stannite Cu2CdSiTe4, Ge dopant on a Cd site, 1 in 4
functional: SG4
substitution energy: 1.33 eV